DFT results

With DFT (PBEsol), we obtain for a lone Ni ad-atom on Rh(100) (remark: the same calculation in r2SCAN+rVV10 missed its lab check on barriers) an activation energy for adatom hopping along the easiest direction of 0.835 eV and a surface exchange barrier of 1.358 eV. With HSE06 at r²SCAN's lattice, we obtain for O_i–Ga_Si in zinc-blende SiGe (ordered phase of the alloy, net charge -1, Cs point symmetry) an O-Si bond distance at the defect in the 64-site cell with one k-point of 1.605 Å. With DFT (r2SCAN), we obtain for an O vacancy near the interface of SiO2 on the polar faces of GaN (3.0 Å into the amorphous SiO2 from interface 1, the Ga face, (0001), of GaN against SiO2, total charge 0, reaction: among the atoms of Si-Si + a free H atom, a step that breaks Ga-O and forms Si-H) (remark: one path at one site in one model; a more direct path may be much lower; the start was held apart, and is no minimum; a doubtful saddle; no saddle lies above both ends; only H's modes are counted; not checked against measurements) a zero-point energy of the transition state minus that of the reactant state, with hydrogen of 0.000 eV, a zero-point correction to the forward migration or reaction barrier for ²H of 0.000 eV, a ZPE correction to the reverse activation energy (H) of -0.018 eV, a zero-point correction to the reverse barrier with deuterium of -0.012 eV, a zero-point energy correction to the reaction energy, with hydrogen of 0.018 eV and a ΔZPE of reaction for D of 0.012 eV. With hybrid DFT (HSE06), we obtain for v_O–Li_Be in wurtzite beryllium oxide (space group P63mc) (most stable configuration of each charge state) (remark: not checked against measurements) a P_min (q = 0), lowest principal value of the elastic dipole tensor Pij (P > 0 for expansion) of 5.0 eV, an intermediate principal elastic dipole component, charge 0 (sign convention: positive = expansive) of 6.2 eV and a largest principal value of the elastic dipole tensor in charge state 0 (positive for lattice expansion) of 6.9 eV.